DFT results

rev-vdW-DF2 predicts that Rh(CH2CHCH2)3 adsorbed on the Rh (100) facet (remark: a bond is so stretched that an adsorbate may be little more than its pieces) has a ΔZPVE on adsorption of -0.19 eV, a Bader net charge Q_ads of -0.35 e, a Δφ on adsorption at 1.82 nm² per adsorbate of -0.84 eV and a highest harmonic wavenumber of the adsorbate of 3097 cm⁻¹.
rev-vdW-DF2 predicts that NO on Al/Cu-terminated η2-CuAl(001) (axis setting b < c < a) has a ΔZPVE on adsorption of 0.04 eV, a Bader net charge Q_ads of -2.19 e, a Δφ on adsorption at 1.23 nm² per adsorbate of 0.23 eV and a highest harmonic wavenumber of the adsorbate of 674 cm⁻¹.